DFT (r2SCAN) gives tetragonal Hg5SeTe4 (space group I-4) a volume of 34.3 Å³/atom.
DFT (r2SCAN) predicts that NbMoC2 (space group P-62m) has a density of states within about 0.4 eV of the Fermi level of 0.552 states/eV per atom, a shear modulus (Hill average) of 157.6 GPa, a Young's modulus (Hill average) of 405.6 GPa, an energy of mixing from MoC and NbC in the P-6m2 structure of 13.33 meV/atom, a Poisson's ratio (Hill average) of 0.287 and a longitudinal speed of sound in a polycrystal of 8.077 km/s.
hybrid DFT (HSE06) gives a (10-11)-oriented film of CoPt4 (≈7-Å-thick layer, film plane {733} in the underlying cubic frame) a theoretical band gap of 0.00 eV.
DFT (r2SCAN) predicts that a Ru_In center (next to 4 P) in monoclinic In3Al3P5Sb (space group Pm) (1 out of 6) has a lattice constant a of 5.767 Å, a lattice constant b of 4.013 Å, a lattice constant c of 12.18 Å, a mean distance from the doped site to its 4 nearest neighbours of 2.311 Å and a change in volume per atom of -2.916 %.